DFT results

formula & system & method & remark & result \\
\hline
amorphous Si3N4 with 4.3 NH2 and 4.3 NH per nm² & etch step (*N)Si(OH)3 + H2O(g) → *NH + Si(OH)4(g) (H2O breaking the last Si-N back bond, with a neighbouring group of the surface as the proton's relay; once the site has reacted with 2 H2O), at the Si that starts bonded to O at 1.63, O at 1.64, O at 1.64 and N at 1.71 Å, whose 1.71 Å bond breaks, 1.16 nm² cell & HSE06-D3(BJ)//r2SCAN+rVV10 & one patch of a glass that a learned potential made; one site of one small amorphous model; the surface is metastable, as it has a lower form & calculated gap of the thin slab with its surface states (before the step) 4.67 eV; highest occupied level of the slab (before the step, relative to vacuum) -5.70 eV; lowest unoccupied level of the slab (before the step, relative to vacuum) -1.03 eV \\
bare α-Al2O3(0001) & reaction WCl5 → WCl4* + Cl* (dissociative adsorption), 1.37 nm² cell & HSE06-D3(BJ)//r2SCAN+rVV10 & - & calculated gap of the thin slab with its surface states (before the step) 6.16 eV; highest occupied level of the slab (before the step, relative to vacuum) -7.44 eV; lowest unoccupied level of the slab (before the step, relative to vacuum) -1.28 eV; calculated gap of the thin slab with its surface states (at the transition state) 2.56 eV; calculated gap of the thin slab with its surface states (with the products adsorbed) 2.06 eV \\
Si(100)-(2×1):F with one F per dimer atom & etch step F2(g) → F (on a further Si) + F (on the site's own Si), with the surface's Si-Si (the named bond) parted (the first reaction of F2 near the Si-Si back bond of (*O)(*Si)(*SiF)SiF; O inserted in one of its back bonds), periodic slab with a lateral area of 1.18 nm² & r2SCAN+rVV10 & its k-points omit Γ, so the gap may be too wide & calculated gap of the thin slab with its surface states (before the step) 1.66 eV; calculated gap of the thin slab with its surface states (with the products adsorbed) 0.59 eV \\
AlN(10-10) with each topmost Al capped by one OH and each topmost N by one H & etch step *Al + *OH + HF(g) + H2O(g) → *Al-F + H2O(g) + H2O(g) (HF turning OH into H2O, with H2O as the proton's relay), periodic slab with a lateral area of 0.93 nm² & HSE06-D3(BJ)//r2SCAN+rVV10 & the surface is metastable, as it has a lower form & calculated gap of the thin slab with its surface states (before the step) 5.85 eV; highest occupied level of the slab (before the step, relative to vacuum) -7.55 eV; lowest unoccupied level of the slab (before the step, relative to vacuum) -1.69 eV; calculated gap of the thin slab with its surface states (at the transition state) 5.80 eV; calculated gap of the thin slab with its surface states (after the step, with any gaseous product gone) 5.87 eV; highest occupied level of the slab (after the step, with any gaseous product gone, relative to vacuum) -7.78 eV \\
Ge(111) with a monolayer of H (one on each outermost Ge atom) & etch step (*Ge)3Ge(NH2) + H2O(g) → (*Ge)2Ge(NH2)(OH) + *GeH (H2O breaking the Ge-Ge back bond), periodic slab with a lateral area of 1.25 nm² & HSE06-D3(BJ)//r2SCAN+rVV10 & its k-points omit Γ, so the gap may be too wide & calculated gap of the thin slab with its surface states (before the step) 1.82 eV; highest occupied level of the slab (before the step, relative to vacuum) -4.76 eV; lowest unoccupied level of the slab (before the step, relative to vacuum) -2.95 eV; calculated gap of the thin slab with its surface states (at the transition state) 1.75 eV; calculated gap of the thin slab with its surface states (with the products adsorbed) 1.88 eV \\
(110)-oriented GaP surface, otherwise free of adsorbates & reaction CH3* → CH2* + H* (decomposition of an adsorbed fragment; the group's H moves to a surface P atom that is three or more bonds from its site, and its C atom bonds to a surface Ga atom that is two bonds from its site) at two bonded surface atoms (Ga-CH3 and P-H), periodic cell with a 1.25 nm² cross section & HSE06-D3(BJ)//r2SCAN+rVV10 & its k-points omit Γ, so the gap may be too wide & calculated gap of the thin slab with its surface states (before the step) 2.38 eV; highest occupied level of the slab (before the step, relative to vacuum) -5.88 eV; lowest unoccupied level of the slab (before the step, relative to vacuum) -3.49 eV; calculated gap of the thin slab with its surface states (at the transition state) 2.07 eV; calculated gap of the thin slab with its surface states (with the products adsorbed) 2.17 eV \\
a-InGaZnO4 (6.9 OH/nm²) & reaction O-H* + SnBr4 → O-SnBr3* + HBr (first ligand exchange), periodic cell with a 1.16 nm² cross section & HSE06-D3(BJ)//r2SCAN+rVV10 & one patch of a glass that a learned potential made; other bonds change too & calculated gap of the thin slab with its surface states (after the step, with any gaseous product gone) 2.84 eV; highest occupied level of the slab (after the step, with any gaseous product gone, relative to vacuum) -7.64 eV; lowest unoccupied level of the slab (after the step, with any gaseous product gone, relative to vacuum) -4.80 eV \\
clean Si0.5Ge0.5(100)-p(2×2) with buckled dimers & etch step (*Ge)2(*SiCl)GeCl → the surface without it + GeCl2(g) (GeCl2 leaving, with its neighbour's Cl; once the site has reacted with 1 Cl2), periodic slab with a lateral area of 1.22 nm² & r2SCAN+rVV10 & its k-points omit Γ, so the gap may be too wide; one random arrangement of the alloy & calculated gap of the thin slab with its surface states (before the step) 0.67 eV \\
GaAs(110) (clean surface) & etch step (*As)2(*AsBr)GaBr → the surface without it + GaBr(g) (GaBr leaving; once the site has reacted with 1 Br2), periodic slab with a lateral area of 1.35 nm² & HSE06-D3(BJ)//r2SCAN+rVV10 & its k-points omit Γ, so the gap may be too wide & calculated gap of the thin slab with its surface states (before the step) 2.05 eV; highest occupied level of the slab (before the step, relative to vacuum) -6.09 eV; lowest unoccupied level of the slab (before the step, relative to vacuum) -4.04 eV; calculated gap of the thin slab with its surface states (after the step, with any gaseous product gone) 1.80 eV; highest occupied level of the slab (after the step, with any gaseous product gone, relative to vacuum) -5.79 eV; lowest unoccupied level of the slab (after the step, with any gaseous product gone, relative to vacuum) -3.98 eV \\
hydroxylated m-HfO2(001) slab carrying 7.6 bridging OH groups per square nanometre & reaction O-H* + (O)2SiCl2* → (O)3SiCl* + HCl (later ligand exchange; following O-H* + SiCl4 → O-SiCl3* + HCl and then O-H* + O-SiCl3* → (O)2SiCl2* + HCl; the grafted Si is bonded to three O of the surface), periodic cell with a 1.06 nm² cross section & HSE06-D3(BJ)//r2SCAN+rVV10 & - & calculated gap of the thin slab with its surface states (before the step) 5.59 eV; highest occupied level of the slab (before the step, relative to vacuum) -8.12 eV; lowest unoccupied level of the slab (before the step, relative to vacuum) -2.53 eV; calculated gap of the thin slab with its surface states (after the step, with any gaseous product gone) 5.47 eV; highest occupied level of the slab (after the step, with any gaseous product gone, relative to vacuum) -7.72 eV; lowest unoccupied level of the slab (after the step, with any gaseous product gone, relative to vacuum) -2.25 eV \\